rev-vdW-DF2 run on Ge(100)-(2×1), with one H on each dimer atom, band of the wag of CH2 bonded to C and N (mixed with the umbrella of CH3 bonded to C; one mode per cell) at the reacting site after the step Ge-H* + Hf(NEtMe)4 → Ge-NEtMe* + HfH(NEtMe)3, 1.3 nm² cell (remark: not checked against measurements; the product may have lower forms) finished: infrared intensity (per cell, field normal to the surface) = 3.6 km/mol
DFT (PBEsol) run on SiO₂ (amorphous, surface OH: 4.1 nm⁻²), band of the antisymmetric deformation of CH3 bonded to C (mixed with the bend of CH bonded to two C and Ru; 3 modes per cell) at the reacting site before the step O-H* + O-Ru(EtCp)* → (O)2Ru* + EtCpH (earlier: Ru(EtCp)(dmpd) binds at O-H and loses dmpd as Hdmpd; dmpd = 2,4-dimethylpentadienyl), 1.5 nm² cell (remark: not checked against measurements; one small patch, and a learned potential made the glass) finished: infrared intensity (per cell, field normal to the surface) = 1.1 km/mol